1. MnPt4Cu4 (I4/mmm): r2SCAN unscreened Drude plasma energy 6.00 eV, minimum unscreened plasma energy over polarizations 5.73 eV, plasmonic FOM (−Re ε/Im ε) at 633 nm 0.37, percentage of solar radiation absorbed by an opaque slab 34 %, fraction of daylight transmitted by a 10-nm-thick film 22 %, width of the hyperbolic frequency range 0.00 eV
2. KRbSiTeS2 (C2/m): r²SCAN+rVV10 electric field gradient V_zz at Rb -3.34 ×10²¹ V/m², rubidium electric field gradient (EFG) asymmetry parameter 0.99, unsigned quadrupole coupling constant (QCC) of Rb 10.8 MHz, max. NQR freq. (Rb) 6.22 MHz, electric field gradient V_zz at K -1.05 ×10²¹ V/m², potassium electric field gradient (EFG) asymmetry parameter 0.61
3. AlPd2Ba2 (Fdd2): r2SCAN Ba 5d partial density of states at the Fermi level per eV per Ba atom 0.54, Pd 4d partial density of states at the Fermi level per eV per Pd atom 0.26, Al 3p partial density of states at the Fermi level per eV per Al atom 1.16
4. AuIrBa2Ge (P4/nmm): r2SCAN electric field gradient V_zz at Ge -1.79 ×10²¹ V/m², germanium electric field gradient (EFG) asymmetry parameter 0.00, unsigned quadrupole coupling constant (QCC) of Ge 8.50 MHz, max. NQR freq. (Ge) 1.42 MHz
5. Ba2HgB2O6 (C2/m): r2SCAN ⟨q_Bader⟩(Ba) 1.63 e, ⟨q_Bader⟩(Hg) 1.08 e, ⟨q_Bader⟩(B) 2.39 e, ⟨q_Bader⟩(O) -1.52 e
6. La2Li2O2TeSe (P4mm): r²SCAN + SOC spin-orbit-induced spin splitting in the valence band 0.00 meV, spin-splitting energy ΔE (CB) 0.00 meV, coefficient α of the linear-in-k spin splitting in the conduction band 0.10 eV Å
7. ordered TlAgSe1.5S0.5 (C2): r²SCAN+rVV10 enthalpy of formation -0.21 eV atom⁻¹
8. ZnRhRuGe (F-43m), 99Ru Mössbauer spectroscopy: r2SCAN isomeric shift of ruthenium referred to Ru metal -0.67 mm/s, electric quadrupole interaction parameter eQV_zz for ruthenium 0.00 mm/s
9. Pb2CO3Br2 (P4/mbm): r²SCAN shifted to the HSE06 gap n_o(589 nm) 2.30, n (E ∥ c, λ = 589 nm) 2.24
10. Ga5Co2Ti (I4/mmm): r2SCAN reflectance at 450 nm 50 %, reflectance at 550 nm 56 %, reflectance at 633 nm 55 %, reflectance at 650 nm 54 %
11. FeMnMo (R-3m): r2SCAN density of states at the Fermi energy 0.84 per eV per atom
12. C8H2Ag5N5O9 (P-1): r²SCAN+rVV10 enthalpy of formation 0.08 eV atom⁻¹